Within vdW-DF2, an Al-on-Si substitution in anticotunnite Mg2Si (1 in 16) is found to have a near-Fermi-level density of states (DOS, window half-width ≈ 0.4 eV) of 0.251 states/eV per atom.
A Mo-on-Nb substitution in rhombohedral NbLaBa2O6 (space group R-3) (1 in 4) was studied in DSH, where its calculated energy gap between occupied and unoccupied states equals 2.692 eV, its cell spin magnetic moment equals 1 μB and its largest single-site spin moment (m_max) equals 0.822 μB.
An Au-on-Pd substitution in cubic ZnNiPd2 (space group Fm-3m) (1 in 16) was studied in optB86b-vdW, where its near-Fermi-level density of states (DOS, window half-width ≈ 0.4 eV) equals 1.255 states/eV per atom, its spin polarization around the Fermi energy equals -34.44 %, its cell spin magnetic moment equals 3.328 μB and its largest single-site spin moment (m_max) equals 0.381 μB.
the (10-10) trigonal Ga2Au2MgSr surface (space group P-3m1) (15.4 Å film) was studied in DFT (LDA), where its near-Fermi-level density of states (DOS, window half-width ≈ 0.2 eV) equals 0.478 states/eV per atom.
A neutral Cu-on-Au antisite (next to 1 Cu, 4 In and 3 Sn) in rhombohedral SnIn2CuAu2 (space group R3m) (24-atom cell, from the pure elements) was studied in DFT-PBEsol, where its ΔEf equals 0.59 eV.
Within DFT-PBEsol, orthorhombic Co2MgAsP (space group Fmm2) is found to have a ρ of 6.088 g/cm³, a ⟨dNN⟩ of 2.341 Å, a mean P–neighbor distance (5 nearest neighbors) of 2.205 Å and a mean As–neighbor distance (5 nearest neighbors) of 2.304 Å.
O substituting for N (site 2 of 3) in Zr3Nb2MoN6 (space group P-6m2) (16.7% O) was studied in DFT-PBEsol, where its near-Fermi-level density of states (DOS, window half-width ≈ 0.4 eV) equals 0.399 states/eV per atom.
Within DFT-r2SCAN, a neutral Hf-on-Ni antisite in HfNiGe2 (space group P4/nmm) (32-atom cell) is found to have a mean outward displacement of first-shell atoms from the defect site of 0.094 Å and a largest host-atom relaxation distance of 0.244 Å.
Within MACE-MPA-0 (machine-learned potential), cubic PtTa3 (space group Pm-3n) is found to have a G_Hill of 105.1 GPa, a polycrystalline Young's modulus (Hill) of 282.9 GPa, an elastic stiffness coefficient c11 of 493.6 GPa, an elastic stiffness coefficient c12 of 210.6 GPa, an elastic stiffness coefficient c44 of 86.06 GPa and a Voigt-Reuss-Hill Poisson ratio ν_VRH of 0.345.
A neutral In-on-Se antisite (3-fold site) in Ir4InSe8 (space group I-4m2) (26-atom cell, from the pure elements) was studied in DFT-HSE06 (remark: doubtful: it includes the strain energy of another functional's geometry), where its ΔEf equals 0.82 eV.
Sn substituting for Al (site 3 of 3) in NbRu6Al5 (space group C2/m) (1 in 10) was studied in DFT-HSE06, where its near-Fermi-level density of states (DOS, window half-width ≈ 0.4 eV) equals 0.379 states/eV per atom.
Within HSEsol, the (10-10) surface of GaAl2P3 (space group P31m) (11.6 Å film) is found to have an E_vac − E_VBM of 6.15 eV.